Computed values

Task: estimate the r2SCAN result for Mg<sub>3</sub>Ga<sub>2</sub>Te<sub>4</sub>O<sub>18</sub> (10-11) in P321.
Answer: surface energy per unit area 1.09 J m⁻²

Task: estimate the r2SCAN result for ordered BSe<sub>0.5</sub>S<sub>0.5</sub> (0001) in R3m.
Answer: surface energy per unit area 0.03 J m⁻²

Task: estimate the r2SCAN+U result for the (10-10) surface plane of 2H-BaNiO₃ in P6₃/mmc, No. 194 (NM calculation).
Answer: surface energy per unit area 0.69 J m⁻²

Q: What does r2SCAN+rVV10 give for the (11-20) surface plane of SnGe<sub>6</sub> (tin germanide) in R-3?
A: The surface energy per unit area is 1.14 J m⁻².

Task: estimate the r2SCAN result for the (021) surface plane of Ca-Al compound Ca<sub>5</sub>Al<sub>2</sub> in Ibam.
Answer: surface energy per unit area 0.61 J m⁻²

Task: estimate the r2SCAN result for the (10-1) surface plane of Al<sub>3</sub>O<sub>4</sub>(OH) in C2.
Answer: surface energy per unit area 1.68 J m⁻²

Q: What does r2SCAN give for the (213) surface plane of CaHgMo<sub>2</sub>O<sub>8</sub> (calcium mercury molybdenum oxide) in I-4?
A: The surface energy per unit area is 0.56 J m⁻².

Task: estimate the r2SCAN result for GaSi<sub>3</sub>C<sub>3</sub>N (0001) in R3m (remark: may be polar).
Answer: surface energy per unit area 3.53 J m⁻²

Q: What does r2SCAN give for the (11-20) surface plane of Sr<sub>2</sub>Pt<sub>6</sub>Si (strontium platinum silicide) in R-3m?
A: The surface energy per unit area is 1.23 J m⁻².

Task: estimate the r2SCAN+rVV10 result for Te<sub>7</sub>O<sub>6</sub>F<sub>30</sub> (10-1) in P-1.
Answer: surface energy per unit area 0.15 J m⁻²

Task: estimate the r2SCAN+rVV10 result for the (100) surface of Zn6In5GaAs6Te6 in Pmm2.
Answer: surface energy per unit area 0.62 J m⁻²

Task: estimate the r2SCAN result for ordered LiBa<sub>0.5</sub>Sr<sub>0.5</sub>P (111) in Pnnm.
Answer: surface energy per unit area 0.69 J m⁻²

Q: What does r2SCAN give for the (100) surface plane of W-Ru-Ir compound WRu<sub>2</sub>Ir in Ama2?
A: The surface energy per unit area is 2.85 J m⁻².

Task: estimate the r2SCAN result for the (001) surface plane of TlBa<sub>4</sub>In<sub>3</sub>O<sub>10</sub> (thallium barium indium oxide) in Pma2 (remark: may be polar).
Answer: surface energy per unit area 1.05 J m⁻²

Q: What does r2SCAN give for the (111) surface plane of Zr<sub>4</sub>MoGe<sub>3</sub> (zirconium molybdenum germanide) in I4/mcm?
A: The surface energy per unit area is 1.92 J m⁻².

Q: What does r2SCAN give for orthorhombic Cs<sub>2</sub>MoO<sub>4</sub> (010)?
A: The surface energy per unit area is 0.24 J m⁻².

Task: estimate the r2SCAN result for the (101) surface of MnP-type MoAs in Pnma.
Answer: surface energy per unit area 1.13 J m⁻²

Q: What does r2SCAN give for the (100) surface plane of Sr<sub>2</sub>YAlO<sub>5</sub> (strontium yttrium aluminum oxide) in Imma?
A: The surface energy per unit area is 1.11 J m⁻².

Task: estimate the r2SCAN result for the (230) surface of Zn4PS2Br in Pc (remark: perhaps lowered by a distortion).
Answer: surface energy per unit area 0.45 J m⁻²

Task: estimate the r2SCAN result for a (116) slab of tetragonal neodymium nickel germanide NdNi₂Ge₂ in I4/mmm (NM calculation).
Answer: surface energy per unit area 1.34 J m⁻²

Q: What does PBEsol give for the (001) surface of U3Hf5C8 in C2/m?
A: The surface energy per unit area is 1.39 J m⁻².

Task: estimate the r2SCAN result for LiSrBiMoO<sub>6</sub> (011) in P2<sub>1</sub>.
Answer: surface energy per unit area 0.54 J m⁻²

Q: What does r2SCAN give for TiGeSi (010) in Fdd2?
A: The surface energy per unit area is 1.84 J m⁻².

Task: estimate the r2SCAN+rVV10 result for Au<sub>2</sub>SiS<sub>3</sub> (021) in Cmce.
Answer: surface energy per unit area 0.36 J m⁻²

Q: What does r2SCAN give for the (111) surface plane of Pt-Zn compound PtZn<sub>3</sub> in Pm-3n?
A: The surface energy per unit area is 1.33 J m⁻².

Task: estimate the r2SCAN result for Ba<sub>2</sub>Y<sub>2</sub>Sc<sub>6</sub>Zn<sub>2</sub>In<sub>2</sub>O<sub>3</sub> (001) in I4/mmm.
Answer: surface energy per unit area 0.20 J m⁻²

Task: estimate the r2SCAN+rVV10 result for ordered GaTe<sub>0.375</sub>S<sub>0.625</sub> (11-20) in R3m.
Answer: surface energy per unit area 0.75 J m⁻²

Task: estimate the r2SCAN result for B2 RhGa (210).
Answer: surface energy per unit area 1.52 J m⁻²

Task: estimate the r2SCAN result for the (101) surface of Li2Pd2Be in Pm.
Answer: surface energy per unit area 1.02 J m⁻²

Q: What does r2SCAN give for the (112) surface of La2ScAlO6 in P21/c?
A: The surface energy per unit area is 1.26 J m⁻².

Task: estimate the r2SCAN result for the (01-15) surface plane of CaSe (calcium selenide) in R-3m.
Answer: surface energy per unit area 0.63 J m⁻²

Q: What does r2SCAN give for the (101) surface plane of Fe<sub>5</sub>Ga<sub>2</sub>Si (iron gallium silicide) in I4/mmm?
A: The surface energy per unit area is 1.79 J m⁻².